Calculated properties

- Ni5AlSe2 (I4/mmm), +1.5% biaxial strain in the (001) plane: rev-vdW-DF2 mean atomic volume 14.7 Å³ per atom